First-principles data

Task: estimate the r²SCAN+rVV10 result for monoclinic BrClGa (space group #12).
Answer: elastic modulus c44 12.2 GPa, elastic modulus c55 13.8 GPa, elastic modulus c66 5.2 GPa, elastic modulus c15 -2.2 GPa, elastic modulus c25 -2.6 GPa and elastic modulus c35 -1.3 GPa

Q: What does DFT (r2SCAN) give for HfTiPd4Zn2 (space group P4/mmm)?
A: The elastic modulus c11 is 231 GPa, the elastic modulus c12 is 106 GPa, the elastic modulus c13 is 159 GPa, the elastic modulus c33 is 182 GPa, the elastic modulus c44 is 67.8 GPa and the elastic modulus c66 is 15.4 GPa.

Q: What does DFT (r2SCAN) give for monoclinic Ag2Cr2NiSe6 (space group #12)?
A: The elastic modulus c44 is 8.8 GPa, the elastic modulus c55 is 6.1 GPa, the elastic modulus c66 is 35.5 GPa, the elastic modulus c15 is -5.9 GPa, the elastic modulus c25 is -3.8 GPa and the elastic modulus c35 is -9.5 GPa.

Q: What does DFT (r2SCAN) give for tetragonal Ir4SbSn3Sr2 (space group #115)?
A: The elastic modulus c11 is 162 GPa, the elastic modulus c12 is 85.0 GPa, the elastic modulus c13 is 97.8 GPa, the elastic modulus c33 is 169 GPa, the elastic modulus c44 is 37.0 GPa and the elastic modulus c66 is 38.6 GPa.